DFT results

r²SCAN run on Co2HfSc2Zr2 [P1, triclinic], +1% uniaxial strain parallel to [100] finished: average volume per atom = 19 Å3/atom
DD-r2SCANH run on S3Sc2 [Fddd, orthorhombic], under 0.5 GPa pressure finished: calculated energy gap = 2.2 eV [experiment: S3Sc2 (Fddd) at ambient pressure: band gap 2.8 eV]